DFT results

TlMgBiI6 [P312]
functional: HSE06
calculated smallest direct gap: 3.414 eV
hole mass (harmonic mean over directions): 2.848 m_e

scandium trichloride [Pmmn, No. 59]
functional: vdW-DF
calculated smallest direct gap: 2.840 eV